SrO2 [Immm] (at 2.5 GPa) was studied in PBEsol, where its lowest optical phonon at the zone centre (negative if imaginary) equals 192.7 cm⁻¹.